First-principles data

| formula | functional | remark | result |
|---|---|---|---|
| C diffusion along the Σ11 (332)[1-10] symmetric tilt grain boundary in fcc Cu | RPBE | the same calculation in r2SCAN missed its lab check | activation energy Q for diffusion parallel to [1-10], incl. any defect formation 0.59 eV; activation energy Q for diffusion parallel to [11-3], incl. any defect formation 1.49 eV; activation energy in the easiest direction minus the bulk value -0.47 eV; minimum Q<sub>gb</sub> plus segregation energy, relative to lattice diffusion -1.11 eV |
| Co diffusion along the Σ13 (31-40)[0001] symmetric tilt grain boundary in hcp Ru | r²SCAN | this method missed its lab check | activation energy Q for diffusion parallel to [0001], incl. any defect formation 2.74 eV; activation energy Q for diffusion parallel to [5-720], incl. any defect formation 3.12 eV; activation energy in the easiest direction minus the bulk value -2.07 eV; minimum Q<sub>gb</sub> plus segregation energy, relative to lattice diffusion -2.70 eV |